First-principles data

* SiOCH-like methylated a-SiO₂ (2.8 Si-CH₃/nm², 1.4 OH/nm²) after MoOF₄ has reacted with surface O-H to give surface O-MoOF₃ and release HF, reaction MoOF3* + H2 → MoHOF2* + HF, supercell area 1.45 nm², p_gas = 10 Pa: transition-state theory on optB88-vdW//r2SCAN+rVV10 (remark: not checked against measurements; one patch of a glass that a learned potential made; the reference surface relaxed to a lower form; the slab may have a lower form) lg(r_net / s⁻¹) per site, competing pathways excluded, T = 150 °C -15.5, lg(r_net / s⁻¹) per site, competing pathways excluded, T = 250 °C -12.1, lg(r_net / s⁻¹) per site, competing pathways excluded, T = 350 °C -9.8, lg(r_net / s⁻¹) per site, competing pathways excluded, T = 450 °C -8.1